Computed values

Crystal  Symmetry  System  experiment  Method  Remark  Result
AlGaN2  P3m1  (11-20) surface, 9.5 Å film  -  PET-MAD-S 1.6 (machine-learned potential)  -  surface energy 2.17 J/m²
Hf1 O4 V1  Pmc21  -  -  PBEsol  doubtful  heat of formation -2.90 eV atom⁻¹
Al5 Ga1 N6  P31m  substitutional C impurity at the N site (CN) (site 2 of 3), 16.7% C doping  -  AM05  -  calculated max. energy gap near EF 3.052 eV; calculated ε(lowest unoccupied) − ε(highest occupied) 0.000 eV
CuPt-ordered GaAlAs2  -  substitutional Ge impurity at the As site (GeAs) (next to 1 Al and 3 Ga), 1 out of 14  -  PET-MAD-S 1.6 (machine-learned potential)  -  ΔE_sub 1.45 eV
AlB2-type NbB2  P6/mmm  (10-11) surface plane, t_film = 16.6 Å  -  LDA  doubtful: it includes the strain energy of another functional's geometry  surface energy 2.25 J/m²
Pd1 Sn4  Ccce  (110) surface plane, t_film = 8.6 Å  -  revPBE  -  D(E) averaged from about 0.2 eV below to about 0.2 eV above EF 0.453 states/eV per atom
C1 Na1  I41/acd  (110) surface plane, t_film = 11.8 Å  -  PBE0@PBE  -  calculated band gap 5.18 eV
Bi2 Sb4 Te9  P-1  substitutional I impurity at the Te site (ITe) (site 3 of 5), 1 out of 18  -  MACE-MPA-0+D3(BJ) (machine-learned potential)  -  ΔE_sub -0.55 eV
Mo1 O9 Te2  P-3m1  -  -  PET-OMat-S (machine-learned potential)  -  bulk modulus B 174 GPa
Mo1 Se4 W1  P-6m2  neutral Se interstitial (Se_i), 24-atom cell, chemical potentials of the pure elements  -  rVV10  -  defect formation enthalpy ΔHf 3.86 eV
Al1 Ga2 P3  I-4m2  -  -  PBEsol  -  calculated band gap 1.47 eV
Ca1 Sr1 Te2  P4/mmm  (110) surface plane, t_film = 19.4 Å  -  HSE06@PBE  -  valence band maximum below the vacuum level 4.99 eV
Ga2 S1 Se1  P-3m1  atomically thin sheet, layer count 3  -  HSEsol  -  calculated minimum direct band gap 2.386 eV
C1 Zn2  Pnnm  -  -  PBEsol  -  cell parameter a 4.735 Å; cell parameter along the b axis 4.735 Å; lattice parameter c 3.279 Å
anti-NiAs-type NbN  -  -  a = 2.965, c = 5.535 Å (δ', hexagonal); NbN (hexagonal): density = 8.4 g/cm³  PBEsol  -  cell parameter a 2.959 Å; lattice parameter c 5.509 Å; density 8.500 g/cm³; mean NN distance 2.194 Å; shortest interatomic distance 2.194 Å
Mg1 S3 Te1 Zn3  Amm2  -  -  PBE  -  calculated band gap 1.12 eV
Al2 Ba1  Fd-3m  neutral Al vacancy (VAl), aluminum-rich, 24 atoms/cell  -  PBEsol  -  defect formation enthalpy ΔHf 1.17 eV
Mo1 S2 Ta1 Te2  P3m1  substitutional As impurity at the S site (AsS) (next to 3 Mo), 1 out of 8  -  PBE+D3(BJ)  -  average bond length at the dopant site (3 nearest neighbors) 2.538 Å
Cs2 H1 K1 Te1  P4/mmm  -  -  LDA (VWN)  doubtful: it includes the strain energy of another functional's geometry  formation energy referenced to the Pm-3m phases of K3TeH and Cs3TeH 34.83 meV/atom
Bi1 Sb1 Se1 Te2  Pm  atomically thin sheet, 1-layer slab  -  PBE+D3(BJ)  doubtful  valence band maximum below the vacuum level 5.58 eV
Br3 Cs1 Pb1  Pnma  (010) surface plane, t_film = 6.7 Å  -  LDA  -  mean NN distance 2.955 Å; distance between the top and bottom atomic planes of the slab 6.774 Å; shortest interatomic distance 2.779 Å
Pt1 Si4 Ti1 Zr2  Pm  at a (001) biaxial strain of -2%, indices referred to the ordered structure's axes  -  PBEsol+SOC  doubtful: the average over energy may be far from the value at the Fermi level itself, and can even change the other way  D(E) averaged from about 0.4 eV below to about 0.4 eV above EF 0.537 states/eV per atom
Ag1 Li1  -  film with its surfaces parallel to the (110) planes, slab thickness of about 13 Å  -  PBE  -  vacuum work function 3.47 eV
wurtzite CdS  P63mc  (10-10) surface plane, t_film = 10.9 Å  CdS (P63mc): ionisation energy = 7.21 eV  r2SCAN  -  valence band maximum below the vacuum level 6.21 eV